CoCuF₆ in C2/c / r²SCAN+U / highest magnetic moment on any atom 3.07 μ_B / net magnetization 0.26 T
Al₅Ba₂ in Cmcm / DFT (r2SCAN) / highest magnetic moment on any atom 0.08 μ_B / net magnetization 0.01 T / magnitude of the spin polarization at the Fermi level 20 % / energy advantage of parallel spin alignment over the best alternative arrangement 7.3 meV per magnetic atom
ThBi₂O₄Se in P4/mmm / r²SCAN+rVV10 / atomic volume 17.1 Å³/atom
MgRbAs in P6₃/mmc / r²SCAN+rVV10 / atomic volume 31.4 Å³/atom
LaSbSiO₆ in P3̄1c / hybrid DFT (HSE06) / calculated band-gap energy 5.85 eV
Sn₂BiS₂Br₃ in Cmcm / r²SCAN+rVV10 / magnetization M 0.00 Bohr magnetons per atom
Bi₈B₂₇O₃₆F₉ in P1 / r²SCAN+rVV10 / G-modulus 26 GPa / Young's modulus E 64 GPa
CrMgLi₄N₄ in I4̄2m, spin polarization neglected / DFT (r2SCAN) / atomic volume 9.7 Å³/atom